Simulation summary

- hafnon (HfSiO4): DFT-r2SCAN ρ 6.95 g/cm³, decomposition energy ΔEd (compound minus competing phases) -40 meV/atom, cohesion energy 7.18 eV atom⁻¹ [experiment: density = 7 g/cm³ (hafnon, zircon type)]
- ZnInIO6 (P-31c): r2SCAN+rVV10 ρ 6.47 g/cm³, decomposition energy ΔEd (compound minus competing phases) 40 meV/atom, cohesion energy 3.65 eV atom⁻¹
- Sr(HSeO3)2 (P-1): r2SCAN+rVV10 ρ 3.87 g/cm³, decomposition energy ΔEd (compound minus competing phases) -1 meV/atom, cohesion energy 4.12 eV atom⁻¹
- Nb2SiTe2 (I4/mmm): r2SCAN+rVV10 ρ 7.40 g/cm³, decomposition energy ΔEd (compound minus competing phases) 390 meV/atom, cohesion energy 4.95 eV atom⁻¹, DOS at EF 0.63 per eV per atom
- NiGeSb (Pca21): DFT-r2SCAN ρ 7.76 g/cm³, decomposition energy ΔEd (compound minus competing phases) 165 meV/atom, cohesion energy 3.71 eV atom⁻¹, DOS at EF 0.36 per eV per atom
- Nb3NiSi3 (Immm): DFT-PBEsol ρ 6.78 g/cm³, DOS at EF 0.22 per eV per atom
- CrB-type LaGa: DFT-r2SCAN ρ 6.18 g/cm³, decomposition energy ΔEd (compound minus competing phases) -14 meV/atom, cohesion energy 4.08 eV atom⁻¹, DOS at EF 0.65 per eV per atom
- AlOCl (Pmmn): optB86b-vdW ρ 2.90 g/cm³, decomposition energy ΔEd (compound minus competing phases) 4 meV/atom [experiment: density = 2.6 g/cm³ (powder, X-ray density, X-ray diffraction)]
- Mg2CuIn2 (I4/mmm): DFT-r2SCAN ρ 5.53 g/cm³, decomposition energy ΔEd (compound minus competing phases) 76 meV/atom, cohesion energy 2.48 eV atom⁻¹, DOS at EF 0.36 per eV per atom
- Sc2Pt2Hg (Pmmn): r2SCAN+rVV10 ρ 11.70 g/cm³, decomposition energy ΔEd (compound minus competing phases) 49 meV/atom, cohesion energy 5.28 eV atom⁻¹, DOS at EF 0.60 per eV per atom
- LaCu2GaSe4 (I-42m): r2SCAN+rVV10 ρ 6.16 g/cm³, decomposition energy ΔEd (compound minus competing phases) 91 meV/atom, cohesion energy 4.25 eV atom⁻¹
- Ca2BiI (C2/m): r2SCAN+rVV10 ρ 5.01 g/cm³, decomposition energy ΔEd (compound minus competing phases) 11 meV/atom, cohesion energy 3.48 eV atom⁻¹